With PBE+D3, we obtain for sulfur-site phosphorus (P$_{S}$) in zinc-blende ZnS (1 in 16) a calculated largest energy gap near the Fermi level of 1.843 eV and a calculated occupied-unoccupied gap of 0.000 eV. In the lab, undoped ZnS (zinc blende, F-43m) shows a band gap of 3.68 eV (direct, bulk). Calculations on zinc-site indium (In$_{Zn}$) in monoclinic Cd$_2$ZnTe$_3$ in Cm (1 in 5) with DFT (LDA) (remark: doubtful: it includes the strain energy of another functional's geometry) yield a ΔE$_{sub}$ of 1.00 eV. Calculations on a neutral missing gallium atom (v$_{Ga}$) (next to 3 Ga, 4 Ge and 3 Si) in triclinic GaSiGe$_2$ in P1 (32-atom cell) with optB86b-vdW yield a N(E) within ~0.4 eV of E$_F$ of 0.377 states/eV per atom. Calculations on the (11$\bar{2}$0) surface plane of rhombohedral ordered In$_{0.5}$Al$_{0.5}$P$_{0.5}$Sb$_{0.5}$ in R3m (8.6 Å film) with SevenNet-l3i5 (machine-learned potential) yield a specific surface energy of 0.54 J m⁻². Calculations on the (110) surface plane of zinc-blende cadmium telluride in F$\bar{4}$3m (13.8 Å film) with HSE06@PBE yield a calculated bandgap energy of 1.96 eV. Experimentally, bulk CdTe (F-43m) has a band gap of 1.45 eV (bulk). With PW91, we obtain for rhombohedral La$_2$AlPt$_3$ in R$\bar{3}$m a N(E) within ~0.4 eV of E$_F$ of 0.627 states/eV per atom. Calculations on the (100) surface of anhydrite (CaSO4) in Cmcm (3.5 Å film) with DFT (r2SCAN) yield a specific surface energy of 0.43 J m⁻². Calculations on a sheet of GeSb2Te4 in R3m (1 layer) with optB88-vdW (remark: doubtful) yield an ionization energy of 4.78 eV.